- SbSc4Te3 (Cmmm), bismuth substituting for antimony, 1/4 substitution: HSE06 hybrid DFT density of states within about 0.4 eV of the Fermi level 0.542 states/eV per atom
- BiGaSb2Te6 (P1), arsenic substituting for tellurium (site 2 of 6), 1/18 substitution: BEEF-vdW (remark: doubtful: the cells may differ in a second way, such as a distortion that only some of them made, so their differences needn't come from the stated change) density of states within about 0.4 eV of the Fermi level 0.339 states/eV per atom
- Cu6InSi (Pmm2), neutral hydrogen in an interstitial position, 32-atom supercell: optPBE-vdW density of states within about 0.4 eV of the Fermi level 0.265 states/eV per atom
- iridium dioxide (P42/mnm): HISS density of states within about 0.4 eV of the Fermi level 0.368 states/eV per atom
- Al4Pt2TaTi (Pmm2): HSE06 hybrid DFT density of states within about 0.4 eV of the Fermi level 0.503 states/eV per atom
- rock-salt manganese mononitride (Fm-3m), fluorine substituting for nitrogen, 1/16 substitution: DFT (PBEsol) (remark: not the ground state) density of states within about 0.4 eV of the Fermi level 0.652 states/eV per atom, spin polarisation near the Fermi level -14.29 %, net spin moment of the cell 41.79 μB, largest spin moment on one atom 2.516 μB
- CSi5 (P2/m), arsenic substituting for silicon (site 3 of 5), 1/20 substitution: vdW-DF2 density of states within about 0.4 eV of the Fermi level 0.105 states/eV per atom
- ordered NbW0.5Mo0.5 (P4/mmm), neutral vacancy on the molybdenum sublattice, 32-atom supercell: r2SCAN meta-GGA density of states within about 0.4 eV of the Fermi level 0.716 states/eV per atom
- Ag2PtSr5 (P-1), palladium substituting for platinum, 1/4 substitution: DFT (PBEsol) density of states within about 0.4 eV of the Fermi level 0.593 states/eV per atom
- CrMo2WZr2 (C2/m): DFT-LDA density of states within about 0.4 eV of the Fermi level 0.681 states/eV per atom
- GePtZr (P63mc), gallium substituting for germanium, 1/12 substitution: HSEsol density of states within about 0.4 eV of the Fermi level 0.091 states/eV per atom
- C5MoSi2Ti2 (R3m): WC density of states within about 0.4 eV of the Fermi level 0.359 states/eV per atom
- AlTe2Y6 (P-62m), neutral tellurium self-interstitial, 27-atom supercell: r2SCAN+SOC density of states within about 0.4 eV of the Fermi level 0.843 states/eV per atom
- AgCu2SbSe4 (I-42m): r2SCAN meta-GGA density of states within about 0.4 eV of the Fermi level 0.234 states/eV per atom
- Mo3N5TaW (P3m1), niobium substituting for tungsten, 1/4 substitution: DFT-LDA density of states within about 0.4 eV of the Fermi level 0.474 states/eV per atom
- CaLa2Si2 (P4/mbm), neutral B interstitial, 30-atom cell: HSE06 hybrid DFT density of states within about 0.4 eV of the Fermi level 0.310 states/eV per atom